DFT results

| Crystal | Space group | Method | PDOS(E$_{F}$) of calcium 3d orbitals per eV per atom of Ca | PDOS(E$_{F}$) of cobalt 3d orbitals per eV per atom of Co | PDOS(E$_{F}$) of gold 5d orbitals per eV per atom of Au | PDOS(E$_{F}$) of phosphorus 3p orbitals per eV per atom of P |
|---|---|---|---|---|---|---|
| CaCoAuP | P4/nmm | DFT (r2SCAN) | 0.36 | 0.76 | 0.051 | 0.36 |